Calculated properties

Task: estimate the HSE06 result for Bi1 F4 Rb1 [Pnma, no. 62].
Answer: calculated band-gap energy 6.2 eV

Task: estimate the r2SCAN+rVV10 result for wurtzite BeSe [P63mc].
Answer: calculated band-gap energy 3.6 eV
In experiments on BeSe (adamantine, F-43m), the band gap is 4.3 eV (300 K).

Task: estimate the HSE06 result for Mo2 O8 W1 Zn2 [Cmc21, no. 36].
Answer: calculated band-gap energy 2.8 eV

Q: What does DD-r2SCANH with spin-orbit coupling give for famatinite-type Ga3AlAs4?
A: The calculated band-gap energy is 1.8 eV.
Experimentally, Ga0.75Al0.25As (alloy, F-43m) has a band gap of 1.81 eV (film, 300 K, direct, reflectivity).